Simulation summary

r²SCAN gives Mg2CdWO6 [R3] a crystal density of 6.47 g/cm^3, an energy relative to competing phases of 26 meV atom⁻¹ and a cohesive energy E_c of 5.36 eV/atom.
r²SCAN predicts that a neutral O vacancy defect (v_O) in Ba2CoWO6 [Fm-3m] (under oxygen-rich conditions) has a defect formation enthalpy ΔH_f of 5.2 eV.
r²SCAN gives YSc2O4 [Cmcm] a modulus of rigidity of 102 GPa and an elastic modulus (E) of 257 GPa.
r²SCAN predicts that TlNiS [P21/c] has a net magnetization of 0.0 μB per atom.
r2SCAN+rVV10 predicts that cubic perovskite SrSnO3 has an E_form of -2.5 eV/atom.
r²SCAN predicts that the (11-23) surface of Zr9O2N4 [P-3c1] has a vacuum work function of 3.6 eV.
r²SCAN gives Hf2Mo2C3 [R-3m] a cell volume per atom of 12 Å³/atom.
the study of a defect (r2SCAN, against HSE06's band edges) gives a Co-for-In substitution (Co_In) in InAlN2 [Pmc21] a defect formation energy E_f (E_F at midgap, most favorable chemical potentials) of 1.64 eV.